Relaxed structures from a DFT study of N on O's site near the interface of amorphous Al2O3 on amorphous InGaZnO4

They can include metastable forms and reference structures, such as a clean host or a free molecule. Learned potentials proposed many of the starting structures, and made any amorphous part.

A periodic cell (Al104Ga40In40NO315Zn40, net moment 1 μB), relaxed in HSE06:
540
Lattice="11 11 0 -11 11 0 0 0 25.6374" pbc="T T T"
O 7.563 9.445 0.241
O -3.419 9.462 0.201
O 0.254 9.895 0.228
O 0.274 20.902 0.219
Ga -2.705 3.738 0.299
Ga -2.697 14.74 0.296
In 2.559 3.873 0.46
In 2.569 14.997 0.484
O 5.667 7.144 0.625
O -5.29 7.199 0.642
Zn 6.929 11.235 0.648
Zn 3.513 11.673 0.647
Zn -4.081 11.222 0.654
Zn -7.437 11.52 0.665
In -1.602 9.067 1.044
In -1.592 20.073 1.044
Ga -5.309 5.318 1.065
O -2.033 5.314 1.067
In -0.065 6.111 1.143
In 3.537 7.343 1.059
In -7.415 7.53 1.066
O 1.389 7.676 1.11
Ga -5.301 16.253 1.061
O -2.053 16.33 1.069
In -0.073 17.134 1.141
O 1.387 18.697 1.107
O -5.147 14.2 1.162
O 5.852 14.239 1.173
O 3.837 5.289 1.288
O 3.84 16.417 1.28
O -1.935 2.675 1.623
Zn -0.029 2.876 1.614
O -7.659 9.792 1.582
O -7.93 13.178 1.639
O -1.924 13.689 1.615
Zn -0.006 13.889 1.623
O 0.392 0.956 1.712
O 0.352 11.959 1.714
O 3.005 13.289 1.657
Zn -9.538 9.623 1.815
Zn 1.443 9.586 1.826
N 3.247 10.131 1.767
O 0.901 4.458 2.185
O 0.889 15.5 2.184
O -5.201 11.275 2.313
O 5.963 11.327 2.36
O -1.355 7.519 2.508
O 8.835 10.549 2.481
O -2.215 10.554 2.477
O -1.337 18.525 2.515
Ga -5.194 13.092 2.565
Ga 5.885 13.142 2.583
O -4.62 5.573 2.857
Zn -2.571 5.792 2.923
O -4.636 16.548 2.852
Zn -2.562 16.79 2.937
O 4.248 7.686 3.026
O -6.702 7.701 3.079
Ga -0.647 11.283 3.075
Ga 10.389 11.282 3.082
Ga -8.154 13.01 3.437
Zn -2.107 2.869 3.538
O 0.374 9.706 3.49
In -6.729 9.874 3.467
Ga 2.855 13.034 3.456
Zn -2.151 13.847 3.522
O 0.427 20.717 3.488
In 4.255 9.88 3.564
O 1.048 6.703 3.701
O 1.08 17.726 3.724
O -3.841 13.038 3.816
O 7.19 13.123 3.884
O -6.398 13.654 3.881
O 4.622 13.67 3.864
Ga -0.248 18.973 3.944
Ga 1.337 4.86 3.968
Ga -0.28 7.955 3.953
Zn -6.018 15.657 3.98
Zn 4.993 15.68 3.976
Ga 1.344 15.881 3.969
In -3.618 10.901 4.142
In 7.373 10.912 4.101
O -8.095 11.338 4.128
O -1.685 4.577 4.262
Zn 2.862 7.109 4.26
In -4.986 7.333 4.299
In 5.991 7.304 4.251
O 2.911 11.414 4.287
O -1.702 15.541 4.263
Zn 2.897 18.113 4.285
O 1.646 2.998 4.368
O -4.977 9.39 4.416
O 6.029 9.356 4.41
O 1.623 14.022 4.351
O -0.861 1.45 4.478
O -0.897 12.441 4.482
O 3.201 5.176 4.559
O 3.211 16.176 4.568
O -3.11 6.917 5.022
Zn -9.386 10.173 5.043
Zn 1.573 10.168 5.023
O -3.126 17.888 4.978
O -8.022 8.831 5.139
O 2.956 8.822 5.124
O -2.259 10.066 5.515
O 8.732 10.077 5.48
Ga -5.298 13.398 5.509
Ga 5.726 13.421 5.493
O -4.835 15.201 5.525
O 6.162 15.237 5.536
Zn 0.145 2.946 5.692
O -0.383 8.101 5.745
Zn 0.137 13.953 5.673
O -0.395 19.119 5.735
O 0.858 4.906 5.891
O 6.529 11.848 5.91
O -4.428 11.873 5.949
O 0.856 15.921 5.899
In -2.757 5.019 5.953
In -2.762 16.003 5.951
O -5.957 6.849 6.128
O 5.041 6.832 6.1
In 2.789 4.039 6.377
In 2.788 15.057 6.388
In -1.232 11.537 6.493
In 9.766 11.532 6.47
In -2.377 19.226 6.529
In -2.348 8.234 6.59
O -6.863 13.324 6.59
O 4.159 13.358 6.581
Zn 0.275 6.538 6.727
O -10.186 10.739 6.729
O 0.799 10.727 6.723
Zn 0.267 17.556 6.718
In -7.131 8.309 6.948
In 3.859 8.284 6.932
O -1.264 2.589 7.03
Zn 2.783 11.945 7.032
O -1.26 13.6 7.037
Zn -8.256 11.945 7.134
O 1.498 2.537 7.202
O 1.508 13.53 7.177
O -6.852 10.405 7.315
O 4.151 10.384 7.272
Zn -5.371 5.397 7.377
O -1.611 6.309 7.378
Zn -5.368 16.399 7.375
O -1.628 17.32 7.354
O 1.728 7.699 7.613
O 1.72 18.711 7.62
In -4.627 10.826 7.685
In 6.37 10.815 7.652
O -3.566 4.429 7.78
O -3.946 8.821 7.822
O 7.056 8.811 7.793
O -3.569 15.432 7.783
Ga 0.815 9.314 7.924
Ga 0.819 20.325 7.938
O 3.992 4.501 8.001
O 3.984 15.51 8.023
O 8.436 11.42 8.13
O -2.557 11.424 8.162
In -2.904 13.561 8.514
In 8.09 13.553 8.496
O 6.087 12.889 8.649
Ga -6.58 13.726 8.56
Ga 4.416 13.722 8.555
O -0.869 9.058 8.661
O -4.912 12.895 8.657
O -0.863 20.08 8.677
In 0.249 3.02 8.829
In 0.252 14.019 8.802
Zn -2.453 5.509 9.015
O -6.805 8.336 9.04
O 4.198 8.333 9.019
Zn -2.442 16.519 9.006
O -7.663 12.182 9.137
O 3.343 12.166 9.087
Ga -7.113 10.232 9.208
Ga 3.887 10.233 9.164
O -5.08 6.115 9.272
O 5.915 6.122 9.266
O 1.979 9.775 9.348
O -9.023 9.784 9.365
O -0.03 1.102 9.579
O -1.57 3.781 9.626
Zn 2.259 7.62 9.585
In 6.297 8.147 9.636
O -0.031 12.102 9.558
O -1.551 14.801 9.629
Zn 2.248 18.6 9.585
In -4.706 8.14 9.654
O -5.299 10.39 9.799
O 5.703 10.38 9.764
O 1.686 3.91 10.006
In -1.625 10.93 10.001
In 9.374 10.908 9.958
O 1.662 14.902 10.017
Zn 1.683 11.531 10.122
O -2.67 7.051 10.233
Ga -1.015 7.907 10.16
Zn -9.33 11.517 10.18
O -2.674 18.062 10.225
Ga -1.016 18.912 10.165
Ga 4.706 5.305 10.367
O 0.495 6.942 10.407
O -6.47 14.447 10.371
O 4.513 14.436 10.373
Ga 4.694 16.297 10.355
O 0.483 17.929 10.404
Zn 6.14 12.225 10.546
Zn -4.856 12.25 10.561
O -2.905 12.509 10.594
O 8.094 12.473 10.586
O 3.223 6.441 10.766
O 3.217 17.433 10.767
Ga 2.879 3.03 11.18
Ga 2.864 14.033 11.192
O -1.257 9.372 11.324
O -1.256 20.381 11.323
In 1.232 5.353 11.597
In 1.185 16.327 11.61
In -1.822 2.83 11.717
O -8.818 12.441 11.745
O 2.187 12.421 11.713
In -1.799 13.85 11.736
O -7.619 9.375 11.867
O 3.385 9.359 11.869
O -5.558 5.933 12.021
O 5.449 5.941 12.026
Zn -3.463 6.263 11.974
Ga -6.779 7.521 11.987
Ga 4.232 7.526 11.992
O -5.109 8.485 11.956
O 5.898 8.495 11.957
Zn -3.454 17.272 11.973
O -0.069 3.726 12.179
O -5.743 12.221 12.243
O 5.277 12.212 12.242
O -0.05 14.692 12.269
O -2.872 4.511 12.407
Zn -6.001 10.334 12.416
Zn 4.989 10.333 12.431
O -2.881 15.518 12.4
O 2.856 4.273 12.502
O 2.84 15.271 12.518
O -0.844 1.149 12.839
O -0.867 12.087 12.794
Ga 0.979 1.307 13.119
Ga -1.206 8.927 13.123
Ga 0.956 12.268 13.063
Ga -1.206 19.932 13.116
O -2.705 7.748 13.218
O -2.701 18.751 13.217
Ga 2.284 9.103 13.348
Zn 4.357 4.91 13.444
O 0.545 8.259 13.439
Ga -8.71 9.128 13.357
Zn 4.36 15.901 13.436
O 0.55 19.29 13.443
O 3.275 7.345 13.526
O 3.272 18.364 13.525
O 0.588 16.619 13.65
O 0.623 5.591 13.674
Ga -5.061 13.041 13.7
Ga 5.949 13.038 13.701
Ga -4.315 8.431 13.769
Ga 6.691 8.437 13.769
O -3.211 13.183 13.788
O 7.8 13.195 13.813
Al 0.003 3.995 13.928
O 1.538 10.746 13.922
O -9.457 10.774 13.952
O -5.122 14.844 14.024
O 5.879 14.84 14.02
Al -3.238 4.062 14.073
O -4.755 10.181 14.078
O 6.252 10.185 14.084
Al 0.068 14.998 14.058
Al -3.239 15.056 14.064
O 1.024 13.536 14.34
O 1.026 2.636 14.36
O -1.505 9.927 14.613
O 9.485 9.933 14.601
Al 0.658 6.968 14.674
Al 0.654 17.984 14.661
In -1.692 12.059 14.79
In 9.307 12.058 14.812
O -1.55 14.815 14.846
O -1.522 3.872 14.851
O -3.53 5.577 15.049
O -3.52 16.576 15.045
O -7.893 9.231 15.129
O 3.116 9.226 15.117
O -5.254 7.606 15.228
O 5.752 7.607 15.226
Al -7.35 7.506 15.337
Al 3.659 7.507 15.34
O 4.145 5.699 15.364
O -5.684 12.449 15.38
O 5.327 12.449 15.382
O 4.135 16.697 15.355
O -0.791 7.226 15.622
O -0.793 18.237 15.615
Al -9.048 10.441 15.694
Al 1.955 10.436 15.663
Al -4.817 10.928 15.676
Al 6.193 10.93 15.683
Al -5.166 5.685 15.837
O 1.99 6.767 15.765
Al -5.155 16.682 15.832
O 1.982 17.771 15.754
O 3.079 3.412 15.87
O 3.085 14.404 15.852
Al 1.399 2.545 16.125
Al 2.491 5.061 16.138
Al -2.356 6.482 16.066
Al -1.159 8.963 16.076
Al 1.417 13.525 16.09
O 0.679 15.267 16.11
Al 2.462 16.049 16.098
Al -2.355 17.489 16.065
Al -1.169 19.972 16.06
O -3.178 11.314 16.22
O 7.831 11.302 16.237
O -8.763 12.015 16.326
O 2.251 11.998 16.318
O -0.47 1.885 16.425
O 0.707 4.275 16.385
O -2.804 8.238 16.374
O 8.195 8.243 16.375
O 0.48 9.654 16.379
Al -6.398 13.757 16.427
Al 4.606 13.756 16.425
O 0.458 20.67 16.394
O -0.463 12.872 16.456
Al -1.154 3.581 16.684
Al -1.167 14.573 16.663
O -5.468 9.749 16.8
O 5.542 9.752 16.804
O -5.239 15.093 16.781
O 5.754 15.097 16.784
Al -4.484 8.214 16.934
Al 6.515 8.215 16.937
O -2.076 5.136 17.209
O -2.913 13.802 17.245
O 8.079 13.798 17.234
O -2.066 16.138 17.202
O -7.041 7.666 17.298
O 3.979 7.675 17.305
O -4.347 6.389 17.368
O -4.338 17.388 17.366
Al -3.71 4.308 17.628
Al -3.707 15.312 17.625
O -8.28 10.165 17.694
O 2.738 10.164 17.703
Al -6.814 9.312 17.846
Al -3.097 12.147 17.774
Al 7.909 12.149 17.785
O 2.597 5.233 17.902
Al 4.204 9.319 17.858
O -6.701 12.925 17.937
O 4.302 12.927 17.937
O 2.525 16.214 17.867
O 1.533 2.547 18.117
Al 0.996 9.577 18.089
O 1.542 13.577 18.066
Al 0.972 20.582 18.105
Al -8.367 12.054 18.162
Al 2.639 12.052 18.151
Al 2.731 17.879 18.337
Al 2.76 6.896 18.359
O -0.712 3.49 18.532
Al 1.125 4.33 18.506
O -0.676 14.51 18.498
O 1.385 7.948 18.578
O -0.807 9.085 18.55
O -4.508 11.532 18.648
Al -0.109 12.788 18.638
Al 1.148 15.307 18.627
O 1.372 18.947 18.573
O -0.813 20.088 18.585
Al -0.106 1.796 18.718
O -4.267 8.491 18.715
O 6.737 8.493 18.721
O 6.494 11.535 18.659
O -1.669 11.805 18.746
O 0.871 11.202 18.829
O 9.333 11.81 18.766
O 0.097 5.755 18.853
O -10.137 11.193 18.87
O 0.115 16.747 18.891
Al -3.798 6.779 19.146
Al -3.797 17.78 19.149
Al -1.544 5.044 19.218
Al -1.542 16.046 19.21
O -3.541 4.737 19.335
O -2.064 6.831 19.345
Al -0.307 7.431 19.272
O -3.539 15.739 19.332
O -2.06 17.827 19.331
Al -0.309 18.433 19.282
Al -5.878 12.502 19.473
Al 5.12 12.506 19.479
O -6.452 9.346 19.629
O 4.559 9.352 19.642
Al -1.514 10.294 19.644
Al 9.483 10.3 19.67
Al -4.617 9.962 19.788
Al 6.384 9.967 19.798
O -7.651 11.875 19.89
O 3.342 11.882 19.892
O 3.462 17.741 19.945
O 3.469 6.77 19.975
O 1.841 4.277 20.31
O 1.871 15.248 20.338
O -5.05 6.387 20.352
O 5.954 6.389 20.358
O 0.449 12.913 20.442
O 0.439 1.897 20.498
O -3.001 10.164 20.496
O 7.993 10.173 20.517
O -5.014 13.799 20.451
O 5.98 13.804 20.458
Al -6.152 7.763 20.734
Al 0.973 11.197 20.709
Al 4.854 7.769 20.761
O 2.064 9.756 20.845
Al -10.034 11.182 20.75
Al -4.85 15.621 20.782
Al 6.152 15.624 20.786
O -1.224 4.708 20.946
O -8.936 9.748 20.86
Al -7.246 10.459 20.945
O -5.422 11.348 20.879
O 5.572 11.355 20.889
O -1.236 15.706 20.941
Al 2.94 5.471 21.037
O 0.117 7.463 20.997
Al 3.755 10.465 20.954
O 0.103 18.467 21.007
O -0.554 10.361 21.075
Al 2.947 16.475 21.05
O -0.567 21.362 21.108
Al 1.309 3.03 21.445
O -4.797 8.784 21.449
O 6.204 8.785 21.469
Al 1.293 14.005 21.464
O 4.366 4.563 21.623
O 4.373 15.577 21.638
Al 0.075 5.771 21.803
Al 1.67 8.168 21.761
Al -4.396 12.658 21.803
Al 6.592 12.669 21.819
Al 0.053 16.776 21.808
Al 1.659 19.16 21.773
O -7.382 8.241 22.001
O 3.619 8.279 22.021
Al -3.4 9.612 22.122
Al 7.587 9.627 22.145
O 1.842 6.289 22.155
O -2.738 13.343 22.237
O 8.258 13.348 22.245
O 1.825 17.277 22.15
O -3.812 4.857 22.298
O -3.824 15.851 22.301
Al -2.129 4.201 22.385
Al -2.138 15.198 22.386
O 0.994 11.466 22.516
O -8.315 13.445 22.476
O 2.685 13.465 22.491
O 0.466 3.992 22.631
O -10.001 11.429 22.562
O 0.435 14.979 22.629
O -7.132 10.932 22.749
O 3.864 10.947 22.761
Al -0.387 10.235 22.861
Al -6.858 14.347 22.892
Al 4.136 14.372 22.914
Al -0.398 21.222 22.889
O -1.934 9.065 22.976
O 9.046 9.074 23.005
O -3.995 11.101 22.995
O 6.988 11.115 23.016
O -1.198 5.93 23.087
O -5.391 13.378 23.112
O 5.605 13.407 23.126
O -1.221 16.937 23.084
O 0.777 8.851 23.272
Al -8.53 11.85 23.3
Al 2.456 11.864 23.288
O 0.753 19.828 23.275
O -5.962 6.456 23.609
O 5.025 6.466 23.591
Al -6.849 7.919 23.627
Al 4.152 7.939 23.643
Al -4.419 5.758 23.702
Al -1.711 7.454 23.75
Al -5.64 10.837 23.71
Al 5.345 10.853 23.741
Al -4.435 16.756 23.705
Al -1.73 18.454 23.762
Al -2.303 12.713 23.851
Al 8.701 12.725 23.857
O -1.678 3.539 24.191
O -3.409 7.157 24.179
O -5.629 9.133 24.229
O -1.01 11.521 24.164
O 9.988 11.531 24.187
O -1.699 14.541 24.187
O -3.427 18.151 24.198
Al 0.102 3.936 24.313
O 5.368 9.145 24.259
Al 0.087 14.924 24.318
O -6.943 14.45 24.66
O 4.051 14.483 24.682
O 2.855 8.082 24.812
O 2.837 19.056 24.761
O 2.116 11.562 24.939
Al 1.038 8.396 25.007
O -8.846 11.545 24.964
Al -5.28 13.633 25.002
Al 5.718 13.668 25.015
Al 1.044 19.38 25.006
O -4.313 4.607 25.088
O -4.322 15.588 25.081
O 1.008 5.123 25.221
O -0.729 7.65 25.22
Al -4.439 8.215 25.171
Al 6.543 8.202 25.202
O -5.797 11.802 25.206
O 5.196 11.84 25.224
O -3.492 12.947 25.166
O 7.508 12.969 25.169
O 0.982 16.133 25.208
O -0.743 18.658 25.226
O 0.587 2.574 25.327
O 0.541 13.569 25.331
Al 0.442 0.735 25.485
Al 0.419 11.739 25.492
